| compound | symmetry | case | method | remark | result |
|---|---|---|---|---|---|
| P21/c HfO₂ co-doped with 6.25% Al and 6.25% Gd on the cation sublattice, charge-compensated by vacancies on 3.12% of O sites | - | cell and ions relaxed to zero stress, single Hf₂₈Al₂Gd₂O₆₂ SQS cell | r2SCAN+rVV10 | - | effective coordination number around O 3.2; average bond length of O 2.104 angstrom |
| monoclinic gallium(III) oxide | - | magnesium–gallium defect pair (Mg_Ga–Gaᵢ), charge +1, spin 1/2, on the Ga site with 6 O at a mean 2.00 Å, about C1 symmetry, nucleus: O with 3 Ga at 1.85 to 1.97 Å, 2.94 Å from the atom with the most spin | hybrid DFT (HSE06) | this charge is never the stable one | a_iso(¹⁷O) -85.6 MHz; anisotropic ¹⁷O hyperfine coupling constant b (A∥ = a + 2b) -12.6 MHz; ¹⁷O quadrupolar coupling constant CQ 5.86 MHz; ηQ 0.31; integrated spin magnetization in the atom's Voronoi volume 0.083 electrons; Ns↑ − Ns↓ in the atom's PAW sphere 0.010 electrons |
| amorphous HfO2 with 6.7 OH per nm² | - | recoil ejection of OH from the surface, kick along the outward normal to the group OH as a whole, which has 2 O-Hf bonds to the surface and whose O lies 1.41 Å below the highest atom, 1.19 nm² cell at 0 K, one trajectory after a recoil of 8.147 eV | r2SCAN molecular dynamics | a learned potential made the glass | OH height at 59.66 fs relative to its initial position 3.55 angstrom; OH height at 71.66 fs relative to its initial position 4.04 angstrom; OH height at 83.66 fs relative to its initial position 4.51 angstrom |
| In-Ga-O in the amorphous phase (In:Ga at. ratio 1:5) | - | O atom (bonded to 3 Ga; 2.43 Å from the defect) (the lower in coupling of 2 such) at an O vacancy (charge +2; the missing O was bonded to 1 In and 2 Ga; nearest metals Ga at 2.2 Å, Ga at 2.4 Å, Ga at 2.8 Å, Ga at 2.8 Å and In at 2.9 Å) | HSE06 on r2SCAN geometries | such values missed their lab check; a learned potential made the glass; the sign means little, as η is near 1 | ¹⁷O quadrupolar coupling constant C_Q -5.89 MHz |
| tetragonal germania | - | nitrogen–nitrogen defect pair (N_O–N_O), charge +1, spin 1/2, about C1 symmetry, nucleus: Ge with 4 O at 1.78 to 1.91 Å and 2 N at 1.92 Å, 1.92 Å from the atom with the most spin | r2SCAN on HSE06 geometries | this charge is never the stable one | ⁷³Ge quadrupolar coupling constant -28.4 MHz; integrated spin magnetization in the atom's Voronoi volume 0.001 electrons |
| anosovite-type tantalum(V) nitride | - | platinum at an interstitial site, atoms exchanged with reservoirs of the pure elements | hybrid DFT (HSE06) | a lower state may be missing; a hybrid suits this metal reservoir poorly; not checked against measurements | formation energy with the Fermi level at midgap 0.72 eV; thermodynamically stable charge state at EF = E_VBM + Eg/2 2 e; ΔEf(q = +4) with the Fermi energy at the VBM -1.63 eV; ΔEf(q = +2) with the Fermi energy at the VBM -1.55 eV; ΔEf(q = 0) with the Fermi energy at the VBM 1.48 eV |
| hydroxylated (0001) slab of wurtzite ZnO (bridging OH: 5.6 nm⁻²) | - | surface Zn atom (bonded to 4 O; 1.3 Å below the adsorbate-free surface's top heavy atom; one of 2 alike) beside reacted HCl (split into Cl (on Zn) and H (on O)), surface concentration Γ = 0.92 nm⁻² | r2SCAN ΔSCF on r2SCAN+rVV10 geometries | its lab check passed, but had no case like this; the slab has an unscreened polarization field; the slab's own field lowers the top's lines by roughly 0.2 eV against the substrate's; its calibration, in a metal, may not carry over; other products may be lower | Zn 2p3/2 binding energy (referenced to the vacuum level of the adsorbate-free surface, calibrated to one measured line) 1024.57 eV |
| InGaZnO₄ (IGZO) | P2/m | rhodium-for-gallium substitution, Ga and Zn ordered in rows, charge 0, spin 1, about Cs symmetry, nucleus: O with 2 Zn at 1.96 to 1.97 Å, 1 Rh at 2.02 Å and 1 Ga at 2.08 Å, 2.02 Å from the atom with the most spin | PBEsol on HSE06 geometries | - | a_iso(¹⁷O) -25.3 MHz; anisotropic ¹⁷O hyperfine coupling constant b (A∥ = a + 2b) 8.24 MHz; ¹⁷O quadrupolar coupling constant CQ -2.78 MHz; integrated spin magnetization in the atom's Voronoi volume 0.211 electrons |
| gaseous CH2FCH2F | - | name: 1,2-difluoroethane | binary-encounter-Bethe (BEB) theory on G0W0 levels//ωB97X-D3(BJ) | not checked against measurements | electron energy at which the ionization cross section peaks 99 eV |
| initially bare Si0.5Ge0.5(100), with buckled dimers (p(2×2)), after adsorbing 0.8 O per nm² | - | 1.23 nm² cell | r2SCAN+rVV10 | a rebuilt layer, which a real surface needn't reach; from a provisional projection; one random arrangement of the alloy | pre-modification mean ICOHP of intact back-bonds to Ge and Si at surface Si sites that receive 1 added O -5.11 eV; avg. ICOHP of intact Si–Ge/Si–Si back bonds, after modification, surface Si with 1 added O -5.47 eV |
| amorphous In-Ga oxide (In:Ga = 1:1) | - | O atom (bonded to 1 In and 2 Ga; 2.63 Å from the defect) at an O vacancy holding one H (charge +1; as H on metal; the missing O was bonded to 3 In and 1 Ga; nearest metals Ga at 1.9 Å, In at 2.3 Å, In at 2.6 Å, In at 2.7 Å and Ga at 3.6 Å) | HSE06 on r2SCAN geometries | such values missed their lab check; a learned potential made the glass | ¹⁷O quadrupolar coupling constant C_Q 4.65 MHz |
| amorphous In-Ga-Zn oxide (In:Ga:Zn = 3:1:1) | - | O atom (bonded to 2 In and 1 Zn; 3.66 Å from the defect) at an O vacancy holding one H (charge -1; as H on metal; the missing O was bonded to 3 In and 1 Zn; nearest metals In at 2.0 Å, Zn at 2.2 Å, In at 2.3 Å, In at 2.3 Å and Ga at 3.0 Å) | DFT (r2SCAN) | such values missed their lab check; a learned potential made the glass; it may ionize in a larger cell; metals trap two of the electrons, and in HSE06 such forms are almost never as stable as charge +1; includes a lasting rearrangement of the glass | ¹⁷O quadrupolar coupling constant C_Q 5.98 MHz; asymmetry parameter η of the electric field gradient tensor 0.24 |